1. thermal ALD of CoSi2 on Co/Si-terminated CoSi2(110) from Co(acac)3, then SiHCl3, then H2, doses: 10 Pa for 2 s then 100 Pa for 10 s then 100 Pa for 10 s, with 5 s purges, acac: acetylacetonate: a mean-field microkinetic model on rev-vdW-DF2 (worse than guessing on published processes) (remark: this model missed its lab check; the model has no sink for the precursor's carbon, so any that stays limits growth; some by-products' volatility is assumed; saturation is unsure, as dense layers rebuild the surface; no growth of CoSi2, with solid SiO2 favoured; that may be false, as this functional puts deposition too far uphill) net GPC (Co, 100 °C) 0.00 atoms/nm², net GPC (Si, 100 °C) 0.00 atoms/nm², net GPC (Co, 400 °C) -0.0083 atoms/nm², net GPC (Si, 400 °C) -0.017 atoms/nm²